Simulation summary

SrBe2(PO4)2 in P321
functional: r²SCAN
mass per unit volume: 3.17 g/cc
E_compound − E_competing phases: 11 meV atom⁻¹
cohesive energy of the solid: 5.91 eV/atom
measured: SrBe2(PO4)2 (strontiohurlbutite, P21/c): density = 3.244 g/cm³ (calculated from X-ray cell, X-ray diffraction)

Cd3Ni4O8 in R-3m
functional: r²SCAN
formation enthalpy: -1.12 eV/atom

Ra-Sn compound RaSn2 in P-3m1
functional: HSE06
calculated minimum direct band gap: 0.55 eV

LiScZrO4 in Imma
functional: r²SCAN
volume per atom: 12.6 Å³/atom

YNi2Al3 in P6/mmm
functional: r²SCAN
formation enthalpy: -0.66 eV/atom

LaGd3O4Cl4 in Amm2
functional: r²SCAN
volume per atom: 18.0 Å³/atom

barium iron iridium oxide (Ba2FeIrO6) in R-3m
functional: r²SCAN
formation enthalpy: -2.06 eV/atom

Ac-Ni-Sn compound AcNi2Sn2 in P21/m
functional: r²SCAN
incompressibility: 94 GPa

K2NiAs2 in Cmcm
functional: r²SCAN
mass per unit volume: 3.61 g/cc
E_compound − E_competing phases: -26 meV atom⁻¹
cohesive energy of the solid: 2.95 eV/atom

ZrTiCo4 in R-3m
functional: PBE
net magnetization: 0.00 μB per atom

rubidium potassium sodium antimonide (RbKNaSb) in F-43m
functional: HSEsol
calculated band gap: 1.39 eV

manganese chromium technetium oxide (MnCr2TcO6) in R3
functional: r2SCAN+U
maximum on-site magnetic moment: 4.07 μB
magnetisation μ_0M: 0.89 T
FM stabilisation energy against the most favourable competing order: -97.1 meV per magnetic atom